clean (0001) surface of ruthenium, Hf atom (bonded to 4 Cl, and to 2 Ru of the surface) of intact adsorbed HfCl4, coverage 0.99 per nm²; r2SCAN ΔSCF on r2SCAN+rVV10 geometries (remark: its lab check passed, but had no case like this; its calibration, in a metal, may not carry over; less sure for a transition metal in a compound); Hf 4f7/2 XPS peak position on a Fermi-referenced binding-energy scale calibrated with one measured line 15.57 eV
a Si vacancy near the interface of SiO2 on 4H-SiC(11-20), 2.3 Å into the 4H-SiC from interface 1; r2SCAN (remark: one site in one model; the defect moves or rebonds away from this site; the same calculation in HSE06 missed its lab check); E$_{t}$ − E$_{v}$ (+2/+1), 4H-SiC 0.74 eV; E$_{t}$ − E$_{v}$ (-1/-2), 4H-SiC 2.23 eV
monoclinic Ga$_{2}$O$_{3}$, magnesium dopant on a gallium site, octahedral Ga site, charge -1, no free-carrier scattering, 1e20 defects/cm³, 300 K, relaxation-time approximation; r2SCAN + T-matrix and Boltzmann transport (remark: this method missed its lab check on dopants that give free carriers; the defect's scattering is probably a little low); frequency below which phonons contribute 50% of κ$_{L}$ 2.2 THz; MFP below which phonons contribute 50% of the lattice thermal conductivity 83 nm
second intermediate in the aqueous cleavage of the Si-Ge bond of Si(OSiH3)(GeH3)2-GeH3 (a cluster model of SiGe under its native oxide) by F⁻, 3 further explicit waters, etchant at 1 mol/L, associative path; at this point: with the bond broken and a new group on the center; ωB97M-V/SMD//B3LYP-D4; IAO-derived charge of the silicon center 1.17 e; charge of the departing Ge atom in the intrinsic atomic orbital basis -0.37 e; Wiberg index of the Si–F bond just formed 0.59